DFT results

cubic LaPd<sub>3</sub>S<sub>4</sub> (Pm-3n) | DFT (r2SCAN) | enthalpy of formation -1.12 eV per atom
rhombohedral Na<sub>5</sub>Sn<sub>2</sub> (R-3m) | the Boltzmann equation for a metal (on r²SCAN's electron-phonon coupling, with PBEsol's spin-orbit correction) | conduction-electron mean free path at 300 K calculated with r2SCAN plus any correction for spin-orbit interaction 10.9 nm | r2SCAN electron-phonon resistivity at 300 K, SOC-corrected where applicable 34.84 uOhm cm | ρ(300 K) for 8 nm × 8 nm wire (r2SCAN, SOC-corrected where applicable) 63.2 uOhm cm | Drude relaxation time at 300 K 17.9 fs | r2SCAN electrical resistivity anisotropy ratio (max/min, including any SOC correction) 1.76 | phonon-limited resistivity at 300 K along the most conductive direction (r2SCAN, with any spin-orbit correction) 29.82 uOhm cm
rhombohedral O<sub>6</sub>Sb<sub>3</sub>Sr (R-3) | DFT (r2SCAN) | volume per atom 15.1 Å^3/atom
tetragonal Ge<sub>2</sub>Ir<sub>2</sub>La(112) slab (P4/nmm) | DFT (r2SCAN) | work function Φ 3.92 eV
monoclinic CrLiO<sub>6</sub>Si<sub>2</sub> (C2/c) | hybrid DFT (HSE06) | Δn at 193 nm (HSE06 bands) 0.064 | n(193 nm, HSE06) 2.10
monoclinic HfN<sub>6</sub>Sc<sub>5</sub> (C2/m) | DFT (r2SCAN) | enthalpy of formation -2.20 eV per atom
trigonal IInO<sub>6</sub>Sr (P-31c) | DFT (r2SCAN) | volume per atom 14.7 Å^3/atom
Mg2Te3O8 (C2/c), (110) surface | DFT (r2SCAN) | ionisation energy 6.50 eV